Calculated properties

Calculations on tetragonal Hf2Pt3 (space group I4/mmm) with DFT-HSE06 yield a DOS within ~0.2 eV of EF of 0.325 states/eV per atom.

With DFT (LDA), we obtain for monoclinic sodium ozonide (space group P2_1) (-0.5% uniaxial strain along [001]) a DOS within ~0.2 eV of EF of 1.135 states/eV per atom.

Calculations on SrMg2Ag3 (space group P6/mmm) with HSEsol yield a DOS within ~0.2 eV of EF of 0.338 states/eV per atom.

Calculations on monoclinic Si5C2Ge3 (space group Cm) with r2SCAN+rVV10 yield a DOS within ~0.2 eV of EF of 0.068 states/eV per atom.

With OFR2, we obtain for tetragonal Sr2In (space group I4/mmm) a DOS within ~0.2 eV of EF of 0.764 states/eV per atom and a mean carrier speed at the Fermi energy of 4.856 10⁵ m/s.

With r2SCAN+SOC, we obtain for tetragonal Y2GaSi2 (space group P4/mbm) (remark: doubtful: the k-mesh, or the interpolation on it, may be too coarse) a DOS within ~0.2 eV of EF of 0.364 states/eV per atom.

Calculations on trigonal Au2In2Sb (space group P-3m1) (-1.5% uniaxial strain along [11-20]) with r2SCAN+D4 yield a DOS within ~0.2 eV of EF of 0.372 states/eV per atom.

With DFT-PBEsol, we obtain for WFe2 (space group Fd-3m) a DOS within ~0.2 eV of EF of 1.298 states/eV per atom, a DOS spin polarization near EF of 14.46 % and a maximum local spin moment of 1.034 μ_B.

Calculations on Mo3Cu (space group Immm) (on the lattice of Mo3Ag) with SG4 yield a DOS within ~0.2 eV of EF of 0.830 states/eV per atom and a mean carrier speed at the Fermi energy of 3.869 10⁵ m/s.

With DFT (LDA), we obtain for tetragonal YNi2Al (space group P4/mmm) (on the lattice of ScNi2Al) a DOS within ~0.2 eV of EF of 0.571 states/eV per atom and a mean carrier speed at the Fermi energy of 4.850 10⁵ m/s.

With DFT-PBEsol, we obtain for CaLuZn (space group I4mm) (on the lattice of CaLaZn) a DOS within ~0.2 eV of EF of 0.904 states/eV per atom, a mean carrier speed at the Fermi energy of 3.126 10⁵ m/s, a Drude plasma energy ħω_p averaged over directions of 3.191 eV, an in-plane Drude plasma frequency of 3.213 eV, a Drude plasma energy ħω_p along the c axis of 3.146 eV and a ⟨ρλ⟩ (orientational average) of 18.53 10⁻¹⁶ Ω m².

With r2SCAN+SOC, we obtain for tetragonal Ti2Ge (space group I4/mmm) a DOS within ~0.2 eV of EF of 0.609 states/eV per atom and a mean carrier speed at the Fermi energy of 2.331 10⁵ m/s.

Calculations on tetragonal YSc2InN (space group P4/mmm) (+1.5% uniaxial strain along [110], other dimensions held) with DFT-HSE06 yield a DOS within ~0.2 eV of EF of 0.408 states/eV per atom, a strain energy of 3.107 meV per atom and a uniaxial stress (tension positive) of 3.390 GPa.

Calculations on cubic Ba2ZnGe (space group Fm-3m) (on the lattice of Ba2ZnSn) with PBEsol+SOC yield a DOS within ~0.2 eV of EF of 0.143 states/eV per atom.

With DFT-r2SCAN, we obtain for orthorhombic Zr2Ti3VO2 (space group Imm2) (-2.4% uniaxial strain along [010]) a DOS within ~0.2 eV of EF of 0.587 states/eV per atom, a strain energy of 6.600 meV per atom and a uniaxial stress (tension positive) of -5.990 GPa.

Calculations on trigonal Zr2MoC2N (space group P-3m1) with DFT-PBEsol yield a DOS within ~0.2 eV of EF of 0.367 states/eV per atom, a GH of 177.8 GPa, an isotropic Young's modulus in the Voigt–Reuss–Hill (VRH) scheme of 440.2 GPa, an elastic constant C11 of 491.0 GPa, an elastic constant C12 of 147.6 GPa and an elastic constant C13 of 189.9 GPa.

With DFT-HSE06, we obtain for MgZr3 (space group P-6m2) a DOS within ~0.2 eV of EF of 0.651 states/eV per atom and a mean carrier speed at the Fermi energy of 3.537 10⁵ m/s.

Calculations on cubic AgGeSb (space group F-43m) with DFT-PBEsol yield a DOS within ~0.2 eV of EF of 0.247 states/eV per atom and a mean carrier speed at the Fermi energy of 6.265 10⁵ m/s.

Calculations on orthorhombic Mg6InAl (space group Amm2) with DFT-PBEsol (remark: doubtful) yield a DOS within ~0.2 eV of EF of 0.471 states/eV per atom.

With r2SCAN+rVV10, we obtain for tetragonal LaPdP (space group I4_1md) a DOS within ~0.2 eV of EF of 0.356 states/eV per atom.

Calculations on trigonal TaNbMo4 (space group P-3m1) with GAM yield a DOS within ~0.2 eV of EF of 0.508 states/eV per atom.

Calculations on cubic Pd7Ag (space group Fm-3m) with DFT-r2SCAN (remark: doubtful) yield a DOS within ~0.2 eV of EF of 1.471 states/eV per atom.

Calculations on tetragonal MgTiGa2 (space group P4/mmm) with TASK yield a DOS within ~0.2 eV of EF of 0.328 states/eV per atom and a mean carrier speed at the Fermi energy of 5.795 10⁵ m/s.

Calculations on tetragonal CaTi2Cu3 (space group P4/mmm) with DFT-PBEsol yield a DOS within ~0.2 eV of EF of 1.038 states/eV per atom, a DOS spin polarization near EF of 14.73 %, a GH of 33.03 GPa, an isotropic Young's modulus in the Voigt–Reuss–Hill (VRH) scheme of 88.74 GPa, an elastic constant C11 of 113.4 GPa and an elastic constant C12 of 85.53 GPa.